Simulation summary

planar-constrained hexagonal h-ZnO with 41.7% of the cations replaced by Mg, stress-free, one quasi-random Zn28Mg20O48 cell / DFT-r2SCAN (remark: not checked against measurements) / energy relative to the wurtzite phase: 35.7 meV per formula unit
F-terminated amorphous Al2O3 (7.2 F nm⁻²), reaction F* + aniline → NHPh* + HF, 1.11 nm² cell, gas at 10 Pa / transition-state theory on ωB97M-V//r2SCAN+rVV10 (remark: r2SCAN+rVV10 missed its lab check on sticking probabilities; includes a rearrangement of the surface; one patch of a glass that a learned potential made; the slab has a lower form) / base-10 logarithm of the per-site net rate in s⁻¹ at 150 °C, assuming no competing reactions: -14.1 / base-10 logarithm of the per-site net rate in s⁻¹ at 250 °C, assuming no competing reactions: -8.8 / base-10 logarithm of the per-site net rate in s⁻¹ at 350 °C, assuming no competing reactions: -5.2 / base-10 logarithm of the per-site net rate in s⁻¹ at 450 °C, assuming no competing reactions: -3.0
(Ca, Ge)-codoped w-GaN with Ca on 16.7% and Ge on 16.7% of cation sites, stress-free, one quasi-random Ga32Ca8Ge8N48 cell, single domain / r2SCAN+rVV10 (remark: not checked against measurements) / piezoelectric stress coefficient e33: 0.86 C/m² / piezoelectric stress coefficient e31: -0.46 C/m² / piezoelectric stress coefficient e15: -0.32 C/m² / effective piezoelectric stress coefficient e31,f of a clamped film: -0.76 C/m²
[Sc(C2H5NO2)(OH)(H2O)4]²⁺ complex in water, pentagonal bipyramidal, singlet, ligand bound by 2 carboxyl O, protonated at amine N; ligand, in any protonation state: glycinate / ωB97M-V/SMD//B3LYP-D4 with no outer waters / WBI_min(Sc–O_carboxyl): 0.29 / largest Wiberg index of the Sc–O bonds to carboxyl donor atoms: 0.30 / Sc–OH Wiberg bond index: 0.87 / smallest WBI between Sc and a coordinated water molecule: 0.28 / highest Wiberg bond index (WBI) between Sc and a coordinated water molecule: 0.33
zinc-blende AlAs in F-43m, Pb on Al's site / DD-RSH-CAM / closest lead–arsenic distance, charge state +1: 2.65 Å / Pb displacement from the ideal lattice site, charge state +1: 0.09 Å / closest lead–arsenic distance, charge state 0: 2.70 Å / Pb displacement from the ideal lattice site, charge state 0: 0.02 Å / closest lead–arsenic distance, charge state -1: 2.74 Å / Pb displacement from the ideal lattice site, charge state -1: 0.87 Å
Cl on O's site in amorphous In-Ga oxide (In:Ga = 2:1), Fermi level at the conduction band minimum, against ½Cl2 and ½O2 / DD-PBE0 (remark: a learned potential made the glass; not checked against measurements; some sites trap no further electrons; some of its traps are shallow in r2SCAN, and may ionise in a larger cell) / root-mean-square deviation of the formation energy from its site average, charge -1: 0.63 eV
α-cristobalite SiO2(101) surface with 4.9 single silanol groups per nm², surface O atom (bonded to Si, and to Hf of the adsorbate; 0.3 Å below the adsorbate-free surface's top heavy atom) beside the adsorbed product of the step Hf-O-H* + SiH3(NiPr2) → Hf-O-SiH3* + HNiPr2 (earlier: HfCl4 binds at O-H and loses Cl as HCl, then H2O replaces the grafted group's Cl with OH, releasing HCl (three times)), coverage 0.61 per nm² / r2SCAN+rVV10 (remark: the product may have lower forms) / length of the O–Si bond: 1.61 Å / d(O–Hf_ads): 1.94 Å
reactant-complex minimum on the gas-phase potential energy surface for MoOF4 + SiH(OSiH3)3 → Mo(Si(OSiH3)3)(OH)F4, singlet; second reactant: a molecular model of a hydride; surface modeled: silica / ωB97X-D3(BJ) / H–Si separation for the bond that undergoes scission in the reaction: 1.46 Å / H-Si Mayer bond order (bond broken by the reaction): 0.99 / d(Mo–Si) for the bond formed by the reaction: 3.52 Å / MBO of the Mo–Si bond that forms in the reaction: 0.00 / d(H–O) for the bond formed by the reaction: 4.78 Å / MBO of the H–O bond that forms in the reaction: 0.00
H⁻ + WHCl2 dissociation channel of isolated WH2Cl2⁻ / ωB97M-V//ωB97X-D3(BJ) (remark: not checked against measurements) / dissociation energy (T = 0 K): 3.97 eV
amorphous In-Ga-Zn oxide (In:Ga:Zn = 2:1:1), O atom (bonded to 3 In; 2.67 Å from the defect) at interstitial H (charge -1; as a hydroxyl; nearest metals Ga at 2.4 Å, In at 2.7 Å, In at 2.7 Å, In at 2.8 Å and In at 2.8 Å) / DFT-r2SCAN (remark: not checked against measurements; a learned potential made the glass; metals trap two of the electrons, and in HSE06 such forms are almost never as stable as charge +1; without the cell's charged background, about 0.2 eV higher per unit of positive charge; with the core hole its sign may differ) / O 1s binding energy shift without final-state effects, relative to the O average in the defect-free film: -0.65 eV / O 1s binding energy shift without final-state effects, relative to the same atom in the absence of the defect: -0.13 eV
the reaction CH3C(CH2)N* → CH3CN* + CH2* on Ni/Si-terminated NiSi(111) / harmonic transition-state theory on optB88-vdW//rev-vdW-DF2 (remark: the same calculation in rev-vdW-DF2 missed its lab check on barriers; the surface itself rearranges) / log10 of the forward rate constant in s⁻¹ at 200 °C: -3.3 / log10 of the forward rate constant in s⁻¹ at 300 °C: -0.5 / log10 of the forward rate constant in s⁻¹ at 400 °C: 1.5 / base-10 logarithm of the per-site reverse rate constant in s⁻¹ at 300 °C and unit coverages: 0.2
scandium-doped wurtzite GaN (16.7% of cation sites), (0001) film at +3% biaxial strain, one quasi-random Ga40Sc8N48 cell / r2SCAN+rVV10 / effective coordination number of Ga: 4.0 / mean bond length of gallium atoms: 1.978 Å / effective coordination number of Sc: 4.0 / mean bond length of scandium atoms: 2.101 Å / effective coordination number of N: 3.9 / mean bond length of nitrogen atoms: 1.993 Å
adatom of silicon on the C54 TiSi2(011) surface with silicon as the outermost layer, top atoms shifted to the lowest form found in the cut's own cell, with a the shortest axis and c the longest / DFT-r2SCAN (remark: not checked against measurements; its lowest form is Si vacancy plus 2 × Si adatom; a lower path may exist; this form of the face wouldn't be stable in equilibrium) / Vineyard attempt frequency along [-100]: 110 THz / magnitude of the imaginary phonon frequency at the diffusion saddle point, along [-100]: 2.9 THz
amorphous In-Ga-Zn oxide (In:Ga:Zn = 3:1:1), O atom (neighbours In at 2.14 Å (which has 6 O), In at 2.19 Å (6 O), In at 2.21 Å (6 O), In at 2.35 Å (5 O); 3.03 Å from the defect) at interstitial H (charge -1; as H on metal; nearest metals In at 1.7 Å, In at 2.1 Å, In at 3.1 Å, In at 3.5 Å and Ga at 4.0 Å) / HSE06 on r2SCAN geometries (remark: such values missed their lab check; a learned potential made the glass; usually not the lowest form at this charge; includes a lasting rearrangement of the glass) / NQCC C_Q for ¹⁷O: 2.49 MHz / asymmetry parameter η of the electric field gradient tensor: 0.64
gas-phase dissociative electron attachment e⁻ + RuCp(CO) → Ru(CO)⁻ + Cp / CCSD(T)//ωB97X-D3(BJ) (remark: not checked against measurements; some of this molecule's thresholds have a large triples correction; spin-contaminated) / 0 K thermochemical limit for the reaction: 2.50 eV
bare W(110) slab, reaction AlEt3 → AlEt2* + Et* (AlEt3 = triethylaluminium) at a full inhibitor layer of (dimethylamino)trimethylsilane (bound by SiMe3(NMe2) → SiC5H14N* + ½ H2; 2.0 per nm²), less one molecule per cell,, 1.48 nm² cell, gas at 10 Pa / transition-state theory on rev-vdW-DF2//r2SCAN+rVV10 (remark: not checked against measurements; with estimated vibrations) / activation energy of the reaction from the adsorbed state, from the local Arrhenius slope at 250 °C: 0.28 eV / log10 k_fwd (k_fwd in s⁻¹, adsorbed reactant) at 250 °C: 10.3 / log10(k_rev/s⁻¹) at 250 °C: 10.2 / log10 of the site-normalised forward rate (s⁻¹) at 250 °C, reverse step neglected: 4.3
SiO2 on the Si3N4 substrate in model 2, N atom (bonded to 3 Si at 1.72 to 1.93 Å; 1.9 Å from the defect's centre; 1.3 Å into the amorphous Si3N4 from the interface) at a Si dangling bond (backed by three N) (charge -1; 2.3 Å into the amorphous Si3N4 from the interface) in a stack / PBEsol ΔSCF on HSE06 geometries (remark: atoms' shifts narrowly missed their lab check; one small model of the interface) / N 1s chemical shift relative to the same atom in the absence of the defect: -1.39 eV / N 1s core-level shift in the initial-state approximation, with respect to the same atom in the absence of the defect: -1.21 eV / final-state contribution to the N 1s core-level shift relative to the same atom without the defect: -0.18 eV
the gas-phase dissociation TiH3(SH) → TiH2(SH) + H / B2GP-PLYP-D3(BJ)//ωB97X-D3(BJ) (remark: not checked against measurements) / bond dissociation energy at 0 K: 2.31 eV
isolated neutral S–V atom pair, lowest electronic state found, head-on collision, by centre-of-mass energy / scalar-relativistic ωB97M-V (remark: not checked against measurements) / r_min(E = 1 eV): 1.570 Å / r_min(E = 3 eV): 1.509 Å / r_min(E = 10 eV): 1.371 Å / r_min(E = 30 eV): 1.173 Å / r_min(E = 100 eV): 0.915 Å / r_min(E = 300 eV): 0.697 Å
gas-phase reaction Nb(SiMe3)Cl4 → NbCl4 + SiMe3 / ωB97M(2)//PBE0-D3(BJ) (remark: not checked against measurements) / BDE at 298 K: 165.0 kJ/mol
wurtzite Al0.75Sc0.25N with Be on 4.17% of the cation sites and O on 4.17% of the anion sites, stress-free, one quasi-random Al34Sc12Be2N46O2 cell / r2SCAN+rVV10 / mean in-plane Born effective charge of Al (plane normal to c): 2.61 e / Z*33(Al), mean, with axis 3 along c: 2.73 e / mean in-plane Born effective charge of Sc (plane normal to c): 2.96 e / Z*33(Sc), mean, with axis 3 along c: 3.27 e / mean in-plane Born effective charge of Be (plane normal to c): 1.76 e / Z*33(Be), mean, with axis 3 along c: 1.98 e
F-doped amorphous In-Zn-O (one F_O, In:Zn = 5:1), at an O site originally bonded to Zn at 1.90 Å, In at 2.09 Å, In at 2.22 Å, Fermi level at the conduction band minimum, against ½F2 and ½O2 / HSE06 (relaxed in HSE06) (remark: a learned potential made the glass; not checked against measurements; one site in one model) / ΔEf (charge +1): -1.99 eV
Ge–H bond oxidation in Ge(OH)3-H by aqueous peracetic acid (PAA), 3 further explicit waters, etchant at 1 mol/L, an alternative to the lowest path found, one-step oxidation / LC-ωPBE-D3(BJ)/SMD//B3LYP-D4 (remark: this method missed its lab check; ωB97M-V's barriers for Ge and SiGe are far above those from measured etch rates) / Gibbs free energy barrier at 25 °C (largest rise from the reactants or any preceding minimum): 170.0 kJ/mol
a-SiN:H with 20 at.% H (Si44N62H26 model), one He atom, at one cell's lowest site, centred 2.69 Å from the nearest atom of the undisturbed glass, closest contact He to H 2.69 Å, at rest / r2SCAN+rVV10 (remark: the glass is a bond-switching model) / QTAIM charge of He: -0.01 e / maximum atomic displacement of the glass: 0.00 Å / strain energy of the glass network: 0.00 eV